[r²SCAN+rVV10] clean (110) surface of tungsten, surface W atom (bonded to 10 W, and to Cl of the adsorbate; level with the adsorbate-free surface's top heavy atom; one of 3 alike) beside intact adsorbed SiCl4, θ = 0.88 nm⁻² (remark: at best metastable, as a reacted form is lower): smallest bonded W–W distance = 2.71 angstrom, longest W–W bond length = 3.19 angstrom, bond length between surface W and adsorbate Cl = 2.79 angstrom